Relaxed structures from a DFT study of Ni on Ge's site at the perfect screw dislocation in Ge (Fd-3m)

They can include metastable forms and reference structures, such as a clean host or a free molecule. Learned potentials proposed many of the starting structures, and made any amorphous part.

The defect in the dipole's cell (Ge575Ni, charge +2), relaxed in r2SCAN:
576
Lattice="21.2816 -19.7002 2.0054 20.7081 19.7002 -2.014 0 0 16.0607" pbc="T T T"
Ge 30.176 10.248 -1.002
Ge 27.845 9.467 -0.777
Ge 13.864 6.906 -0.666
Ge 13.868 9.367 -0.734
Ge 25.531 6.186 -0.573
Ge 16.186 10.205 -0.59
Ge 23.176 10.281 -0.575
Ge 16.183 12.667 -0.552
Ge 25.487 13.588 -0.611
Ge 18.554 6.138 -0.498
Ge 20.869 6.979 -0.488
Ge 20.857 9.442 -0.531
Ge 23.167 12.746 -0.517
Ge 18.497 13.507 -0.475
Ge 18.588 3.678 -0.349
Ge 18.471 15.967 -0.329
Ge 20.776 16.821 -0.31
Ge 14.188 -0.471 0.048
Ge 33.636 0.321 0.033
Ge 16.448 0.379 -0.036
Ge 40.788 0.403 0.011
Ge 20.702 19.278 -0.043
Ge 5.831 0.474 0.087
Ge 30.352 0.39 0.331
Ge 25.766 -3.661 0.399
Ge 14.114 -2.937 0.377
Ge 5.712 2.924 0.378
Ge 36.066 3.625 0.425
Ge 28.093 -2.826 0.545
Ge 33.737 2.787 0.585
Ge 8.045 3.677 0.63
Ge 11.833 -3.873 0.672
Ge 8.045 6.159 0.731
Ge 11.826 -6.294 0.753
Ge 30.471 -6.943 0.855
Ge 31.36 6.965 0.882
Ge 10.359 9.432 0.999
Ge 31.358 9.429 0.957
Ge 9.472 -6.988 1.086
Ge 10.36 6.962 1.084
Ge 32.771 -6.095 1.184
Ge 32.741 -3.577 1.241
Ge 29.024 3.784 1.248
Ge 29.02 6.226 1.186
Ge 12.69 10.22 1.214
Ge 26.68 10.283 1.277
Ge 26.675 12.754 1.346
Ge 7.062 -2.773 1.44
Ge 12.749 2.801 1.4
Ge 15.048 6.108 1.388
Ge 24.363 7.004 1.445
Ge 17.36 9.402 1.434
Ge 24.352 9.468 1.415
Ge 15.007 13.493 1.439
Ge 15.069 3.644 1.544
Ge 22.045 6.167 1.526
Ge 17.369 6.94 1.483
Ge 19.677 10.241 1.476
Ge 19.666 12.702 1.527
Ge 21.979 13.544 1.513
Ge 4.749 -3.642 1.565
Ge 35.088 -2.916 1.594
Ge 26.731 2.905 1.569
Ge 10.751 -0.565 1.68
Ge 19.765 2.858 1.692
Ge 22.074 3.703 1.666
Ge 21.947 16.004 1.668
Ge 34.978 -0.46 1.934
Ge 26.726 0.442 1.885
Ge 17.545 -0.449 2.032
Ge 24.443 -0.4 1.967
Ge 2.279 0.438 1.992
Ge 12.969 0.373 1.964
Ge 19.851 0.401 1.976
Ge 37.303 0.386 2.014
Ge 6.968 -0.338 2.118
Ge 20.031 -16.841 2.29
Ge 22.338 -15.986 2.304
Ge 22.25 -3.692 2.298
Ge 17.598 -2.909 2.279
Ge 24.561 -2.845 2.341
Ge 22.321 -13.524 2.443
Ge 19.963 -6.996 2.444
Ge 15.288 -3.752 2.386
Ge 37.256 2.833 2.381
Ge 4.539 3.742 2.39
Ge 17.655 -12.768 2.491
Ge 24.635 -12.682 2.515
Ge 17.65 -10.301 2.54
Ge 24.639 -10.219 2.548
Ge 19.97 -9.461 2.493
Ge 15.302 -6.212 2.531
Ge 22.28 -6.154 2.451
Ge 15.33 -13.602 2.588
Ge 26.966 -6.915 2.617
Ge 10.623 -2.89 2.619
Ge 12.986 -9.499 2.744
Ge 26.956 -9.374 2.685
Ge 12.988 -7.046 2.747
Ge 29.33 -3.646 2.682
Ge 32.548 3.663 2.694
Ge 29.303 -6.119 2.809
Ge 9.197 3.012 2.764
Ge 32.548 6.129 2.825
Ge 30.152 0.586 2.967
Ge 30.177 10.264 3.02
Ge 9.098 0.602 3.051
Ge 33.97 -7.015 3.202
Ge 8.298 -6.13 3.164
Ge 30.202 2.998 3.216
Ge 11.546 6.12 3.162
Ge 8.311 -3.654 3.286
Ge 31.643 -2.87 3.339
Ge 11.55 3.648 3.311
Ge 13.868 6.94 3.349
Ge 27.86 6.991 3.261
Ge 13.859 9.41 3.278
Ge 27.851 9.46 3.257
Ge 25.533 6.191 3.447
Ge 16.186 10.217 3.423
Ge 23.172 10.274 3.437
Ge 25.481 13.576 3.392
Ge 18.545 6.132 3.515
Ge 20.863 6.972 3.522
Ge 20.853 9.436 3.482
Ge 16.176 12.678 3.461
Ge 23.163 12.738 3.495
Ge 18.491 13.516 3.541
Ge 36.275 -3.747 3.593
Ge 3.541 -2.837 3.632
Ge 16.261 2.821 3.611
Ge 25.558 3.73 3.574
Ge 38.582 -2.909 3.7
Ge 23.249 2.89 3.692
Ge 18.576 3.668 3.66
Ge 18.466 15.977 3.691
Ge 20.77 16.826 3.71
Ge 28.008 -0.34 3.876
Ge 38.529 -0.452 3.966
Ge 3.371 -0.392 3.993
Ge 21.031 -0.418 4.004
Ge 16.31 0.372 3.986
Ge 23.326 0.433 3.965
Ge 40.828 0.402 4.006
Ge 20.687 19.28 4.007
Ge 13.989 -0.486 4.098
Ge 33.982 0.378 4.07
Ge 5.629 0.46 4.068
Ge 23.516 -16.807 4.286
Ge 18.861 -16.024 4.333
Ge 18.772 -3.725 4.302
Ge 21.081 -2.876 4.275
Ge 18.796 -6.188 4.445
Ge 25.759 -3.637 4.415
Ge 14.111 -2.936 4.391
Ge 31.773 -0.57 4.351
Ge 5.707 2.924 4.395
Ge 18.836 -13.562 4.478
Ge 25.807 -13.5 4.525
Ge 21.152 -12.719 4.461
Ge 21.147 -10.255 4.503
Ge 23.465 -9.414 4.541
Ge 16.481 -7.023 4.525
Ge 23.462 -6.949 4.485
Ge 28.075 -2.78 4.531
Ge 36.065 3.649 4.45
Ge 14.17 -12.78 4.644
Ge 16.484 -9.486 4.564
Ge 25.781 -6.106 4.579
Ge 11.777 -3.687 4.649
Ge 33.747 2.807 4.603
Ge 28.128 -12.683 4.695
Ge 14.168 -10.323 4.705
Ge 28.131 -10.226 4.708
Ge 7.987 3.862 4.685
Ge 11.782 -6.167 4.754
Ge 7.999 6.281 4.763
Ge 30.47 -6.984 4.883
Ge 31.358 6.959 4.895
Ge 30.459 -9.444 4.96
Ge 10.363 9.429 5.019
Ge 31.358 9.424 4.969
Ge 9.465 -6.968 5.113
Ge 10.353 6.969 5.095
Ge 32.823 -6.293 5.214
Ge 29.043 6.152 5.239
Ge 32.836 -3.874 5.286
Ge 29.046 3.677 5.336
Ge 12.693 10.207 5.269
Ge 26.664 10.302 5.287
Ge 7.069 -2.814 5.423
Ge 12.76 2.765 5.447
Ge 15.044 6.1 5.4
Ge 17.358 9.402 5.447
Ge 24.347 9.467 5.43
Ge 26.659 12.763 5.361
Ge 22.038 6.169 5.538
Ge 17.367 6.936 5.499
Ge 24.355 7.004 5.46
Ge 19.678 10.24 5.49
Ge 19.668 12.705 5.54
Ge 15.012 13.484 5.467
Ge 21.985 13.548 5.528
Ge 4.751 -3.662 5.568
Ge 35.11 -2.938 5.609
Ge 26.717 2.916 5.596
Ge 15.076 3.628 5.563
Ge 9.062 0.554 5.695
Ge 19.757 2.859 5.701
Ge 22.066 3.707 5.674
Ge 21.954 16.012 5.682
Ge 26.841 0.465 5.887
Ge 17.545 -0.453 5.993
Ge 35.189 -0.478 5.977
Ge 6.845 -0.387 5.985
Ge 24.522 -0.388 5.994
Ge 19.833 0.401 5.956
Ge 37.442 0.375 6.039
Ge 12.851 0.329 6.127
Ge 2.278 0.435 6.065
Ge 20.044 -16.843 6.303
Ge 22.349 -15.994 6.317
Ge 22.256 -3.685 6.319
Ge 17.591 -2.91 6.284
Ge 15.284 -3.756 6.403
Ge 24.568 -2.837 6.367
Ge 37.276 2.821 6.385
Ge 4.537 3.74 6.405
Ge 22.328 -13.532 6.458
Ge 17.661 -12.753 6.509
Ge 24.642 -12.691 6.53
Ge 19.973 -9.452 6.511
Ge 19.967 -6.989 6.464
Ge 15.303 -6.216 6.537
Ge 22.283 -6.148 6.469
Ge 15.344 -13.59 6.615
Ge 17.656 -10.291 6.558
Ge 24.636 -10.23 6.563
Ge 26.954 -6.95 6.625
Ge 9.195 2.879 6.632
Ge 12.981 -9.493 6.731
Ge 26.96 -9.416 6.693
Ge 12.98 -7.032 6.713
Ge 29.273 -3.666 6.664
Ge 32.51 3.64 6.727
Ge 29.277 -6.135 6.815
Ge 10.625 -3.018 6.781
Ge 32.526 6.115 6.841
Ge 31.722 -0.626 6.96
Ge 30.175 10.254 7.032
Ge 10.721 -0.608 7.064
Ge 8.278 -6.127 7.19
Ge 31.624 -3.037 7.209
Ge 11.525 6.111 7.172
Ge 27.838 7.029 7.245
Ge 33.978 -7.041 7.285
Ge 8.273 -3.656 7.335
Ge 11.508 3.638 7.296
Ge 13.866 9.368 7.3
Ge 27.84 9.48 7.253
Ge 30.196 2.873 7.36
Ge 13.863 6.908 7.366
Ge 16.185 10.206 7.442
Ge 25.489 13.584 7.419
Ge 18.555 6.139 7.532
Ge 25.526 6.194 7.459
Ge 20.872 6.977 7.542
Ge 20.858 9.441 7.499
Ge 23.177 10.28 7.455
Ge 16.18 12.668 7.482
Ge 23.167 12.745 7.513
Ge 36.276 -3.759 7.613
Ge 3.559 -2.842 7.641
Ge 16.282 2.83 7.636
Ge 25.54 3.735 7.597
Ge 18.494 13.508 7.559
Ge 38.577 -2.911 7.727
Ge 23.231 2.893 7.702
Ge 18.591 3.677 7.68
Ge 18.466 15.97 7.708
Ge 20.77 16.822 7.726
Ge 33.84 0.311 7.917
Ge 23.283 0.433 7.945
Ge 38.521 -0.458 8.041
Ge 3.503 -0.393 8.023
Ge 20.984 -0.419 8.002
Ge 27.851 -0.395 8.018
Ge 16.454 0.381 7.993
Ge 20.685 19.277 8.01
Ge 14.192 -0.469 8.077
Ge 40.8 0.401 8.052
Ge 5.824 0.471 8.123
Ge 23.512 -16.806 8.314
Ge 18.869 -16.022 8.344
Ge 18.76 -3.722 8.314
Ge 21.066 -2.876 8.286
Ge 30.062 0.553 8.297
Ge 25.755 -3.663 8.432
Ge 14.116 -2.934 8.407
Ge 5.709 2.922 8.411
Ge 36.066 3.62 8.447
Ge 18.843 -13.562 8.49
Ge 21.155 -12.721 8.472
Ge 21.147 -10.259 8.517
Ge 16.469 -7.026 8.543
Ge 23.456 -6.959 8.5
Ge 18.785 -6.185 8.461
Ge 25.808 -13.501 8.55
Ge 16.476 -9.488 8.58
Ge 23.463 -9.42 8.555
Ge 25.775 -6.126 8.591
Ge 28.072 -2.824 8.575
Ge 33.753 2.752 8.575
Ge 14.15 -12.773 8.659
Ge 14.149 -10.304 8.718
Ge 11.835 -3.871 8.702
Ge 8.042 3.674 8.662
Ge 28.121 -12.664 8.762
Ge 28.125 -10.212 8.753
Ge 11.827 -6.292 8.784
Ge 8.042 6.154 8.763
Ge 30.461 -6.975 8.892
Ge 31.354 6.967 8.917
Ge 30.461 -9.44 8.976
Ge 10.357 9.423 9.035
Ge 31.36 9.43 8.988
Ge 9.473 -6.985 9.118
Ge 10.357 6.955 9.118
Ge 32.779 -6.186 9.241
Ge 29.001 6.27 9.238
Ge 32.775 -3.72 9.326
Ge 28.994 3.85 9.311
Ge 12.69 10.202 9.264
Ge 26.68 10.284 9.314
Ge 12.751 2.802 9.431
Ge 15.049 6.109 9.42
Ge 24.352 9.469 9.447
Ge 26.676 12.755 9.378
Ge 7.062 -2.774 9.471
Ge 17.37 6.94 9.514
Ge 24.363 7.006 9.48
Ge 17.361 9.402 9.465
Ge 19.678 10.24 9.507
Ge 15.003 13.485 9.477
Ge 21.98 13.543 9.545
Ge 4.749 -3.644 9.596
Ge 35.094 -2.938 9.619
Ge 26.713 2.917 9.603
Ge 15.07 3.645 9.576
Ge 22.046 6.167 9.559
Ge 19.667 12.701 9.558
Ge 10.754 -0.564 9.709
Ge 19.766 2.859 9.725
Ge 22.075 3.703 9.702
Ge 21.947 16.003 9.7
Ge 26.631 0.455 9.929
Ge 34.951 -0.493 9.958
Ge 24.376 -0.396 10.011
Ge 2.266 0.435 10.038
Ge 12.972 0.374 9.994
Ge 19.853 0.402 10.012
Ge 37.27 0.366 10.046
Ge 17.547 -0.449 10.065
Ge 6.969 -0.339 10.15
Ge 20.035 -16.841 10.323
Ge 22.339 -15.987 10.337
Ge 22.24 -3.696 10.328
Ge 17.599 -2.909 10.311
Ge 15.289 -3.751 10.417
Ge 24.543 -2.843 10.368
Ge 37.246 2.817 10.407
Ge 4.536 3.74 10.424
Ge 22.32 -13.527 10.476
Ge 17.655 -12.767 10.52
Ge 24.633 -12.687 10.546
Ge 19.968 -9.461 10.524
Ge 19.96 -6.998 10.476
Ge 22.274 -6.156 10.482
Ge 15.335 -13.61 10.615
Ge 17.651 -10.302 10.571
Ge 24.634 -10.225 10.579
Ge 26.955 -6.927 10.645
Ge 15.303 -6.211 10.562
Ge 10.624 -2.889 10.649
Ge 26.949 -9.383 10.715
Ge 29.309 -3.666 10.701
Ge 32.547 3.628 10.705
Ge 12.987 -9.496 10.776
Ge 12.989 -7.044 10.779
Ge 29.286 -6.132 10.834
Ge 9.197 3.011 10.795
Ge 32.547 6.099 10.843
Ge 30.126 0.553 10.915
Ge 9.099 0.601 11.08
Ge 30.178 10.263 11.052
Ge 8.299 -6.129 11.196
Ge 30.198 2.967 11.22
Ge 11.547 6.118 11.195
Ge 33.97 -7.041 11.264
Ge 8.313 -3.653 11.318
Ge 31.619 -2.911 11.323
Ge 11.55 3.646 11.343
Ge 27.857 7.004 11.315
Ge 13.861 9.402 11.32
Ge 27.85 9.469 11.302
Ge 13.87 6.935 11.387
Ge 25.483 13.574 11.424
Ge 18.546 6.13 11.546
Ge 25.532 6.194 11.486
Ge 20.854 9.435 11.513
Ge 16.187 10.214 11.457
Ge 23.172 10.273 11.47
Ge 16.177 12.675 11.495
Ge 23.164 12.737 11.526
Ge 36.264 -3.757 11.627
Ge 16.263 2.82 11.642
Ge 25.558 3.733 11.616
Ge 20.863 6.972 11.555
Ge 18.492 13.514 11.573
Ge 38.567 -2.912 11.738
Ge 3.542 -2.84 11.664
Ge 23.25 2.891 11.732
Ge 18.577 3.667 11.693
Ge 18.462 15.976 11.723
Ge 20.768 16.824 11.742
Ge 27.981 -0.332 11.862
Ge 38.456 -0.458 12.029
Ge 3.374 -0.395 12.027
Ge 16.312 0.372 12.019
Ge 23.315 0.435 12.024
Ge 20.681 19.279 12.035
Ge 13.99 -0.486 12.13
Ge 21.024 -0.417 12.053
Ge 33.843 0.318 12.08
Ge 40.778 0.395 12.06
Ge 5.631 0.46 12.1
Ge 23.512 -16.809 12.321
Ge 18.77 -3.727 12.335
Ge 21.078 -2.876 12.309
Ge 18.85 -16.033 12.362
Ge 25.749 -3.636 12.434
Ge 14.113 -2.936 12.422
Ge 31.633 -0.671 12.388
Ge 5.709 2.925 12.427
Ge 18.832 -13.57 12.507
Ge 21.148 -12.723 12.492
Ge 21.144 -10.258 12.534
Ge 23.46 -6.95 12.515
Ge 18.794 -6.189 12.477
Ge 28.058 -2.765 12.54
Ge 36.045 3.629 12.472
Ge 25.805 -13.501 12.557
Ge 16.481 -9.49 12.593
Ge 23.463 -9.415 12.571
Ge 16.479 -7.027 12.557
Ge 25.778 -6.103 12.606
Ge 33.731 2.767 12.623
Ge 14.164 -12.79 12.668
Ge 28.126 -12.685 12.728
Ge 14.166 -10.333 12.734
Ge 28.127 -10.227 12.738
Ge 11.778 -3.686 12.679
Ge 7.988 3.863 12.717
Ge 11.782 -6.166 12.785
Ge 8 6.283 12.793
Ge 30.46 -6.985 12.911
Ge 31.365 6.944 12.918
Ge 30.455 -9.446 12.992
Ge 10.363 9.434 13.05
Ge 31.359 9.413 12.996
Ge 9.467 -6.968 13.144
Ge 10.355 6.972 13.127
Ge 32.801 -6.282 13.261
Ge 32.787 -3.854 13.314
Ge 29.058 6.122 13.271
Ge 12.691 10.217 13.305
Ge 26.663 10.305 13.326
Ge 29.078 3.632 13.362
Ge 15.047 6.093 13.433
Ge 26.659 12.765 13.397
Ge 7.072 -2.815 13.452
Ge 12.76 2.762 13.478
Ge 17.368 6.934 13.53
Ge 24.353 7.005 13.495
Ge 17.361 9.399 13.478
Ge 24.346 9.468 13.463
Ge 19.68 10.239 13.52
Ge 15.011 13.487 13.499
Ge 4.755 -3.663 13.598
Ge 35.076 -2.96 13.638
Ge 26.738 2.906 13.627
Ge 15.077 3.624 13.595
Ge 22.037 6.169 13.572
Ge 19.671 12.703 13.569
Ge 21.987 13.547 13.557
Ge 9.066 0.553 13.723
Ge 19.758 2.859 13.735
Ge 22.066 3.708 13.711
Ge 21.958 16.01 13.709
Ge 26.903 0.458 13.931
Ge 17.543 -0.454 14.03
Ge 34.99 -0.516 14.049
Ge 6.851 -0.387 14.014
Ge 24.562 -0.385 14.038
Ge 19.829 0.401 13.999
Ge 2.276 0.436 14.094
Ge 37.303 0.354 14.112
Ge 12.85 0.327 14.158
Ge 20.031 -16.847 14.336
Ge 22.341 -15.996 14.349
Ge 22.26 -3.683 14.35
Ge 17.59 -2.911 14.317
Ge 15.283 -3.757 14.435
Ge 24.576 -2.836 14.396
Ge 37.242 2.81 14.418
Ge 4.538 3.745 14.435
Ge 22.326 -13.531 14.489
Ge 17.652 -12.762 14.537
Ge 19.97 -9.455 14.541
Ge 19.966 -6.991 14.495
Ge 22.283 -6.147 14.5
Ge 15.334 -13.606 14.64
Ge 24.644 -12.684 14.561
Ge 17.652 -10.298 14.588
Ge 24.642 -10.218 14.593
Ge 15.302 -6.218 14.568
Ge 26.971 -9.395 14.722
Ge 12.979 -7.036 14.743
Ge 26.971 -6.918 14.652
Ge 29.294 -3.591 14.66
Ge 9.197 2.878 14.662
Ge 32.535 3.642 14.748
Ge 12.981 -9.498 14.759
Ge 29.304 -6.086 14.841
Ge 10.625 -3.019 14.811
Ni 31.832 -0.442 14.84
Ge 32.535 6.115 14.871
Ge 31.609 -2.725 15.146
Ge 10.72 -0.609 15.095
Ge 8.278 -6.127 15.22
Ge 11.526 6.112 15.202
Ge 33.97 -7.022 15.319
Ge 11.509 3.638 15.326
Ge 27.848 7.01 15.27
Ge 8.273 -3.656 15.366
Ge 30.27 2.77 15.355
Ge 36.262 -3.755 15.645
Ge 25.553 3.726 15.625
Ge 3.563 -2.841 15.668
Ge 16.28 2.827 15.667
Ge 23.242 2.891 15.733
Ge 38.569 -2.914 15.757
Ge 3.512 -0.391 16.045
Ge 21.001 -0.418 16.036
Ge 28.019 -0.397 16.045
Ge 23.31 0.431 15.98
Ge 38.5 -0.46 16.058
Ge 23.512 -16.804 16.343
Ge 18.764 -3.721 16.346
Ge 21.072 -2.875 16.318
Ge 18.848 -16.036 16.375
Ge 18.831 -13.572 16.519
Ge 21.147 -12.726 16.502
Ge 21.145 -10.262 16.546
Ge 23.461 -6.956 16.529
Ge 18.787 -6.184 16.491
Ge 25.812 -13.494 16.58
Ge 16.476 -9.488 16.609
Ge 23.464 -9.419 16.585
Ge 16.47 -7.025 16.573
Ge 25.784 -6.122 16.622
Ge 14.154 -12.773 16.685
Ge 14.15 -10.304 16.747
Ge 28.126 -12.654 16.791
Ge 28.132 -10.196 16.782
Ge 30.469 -9.418 17.003
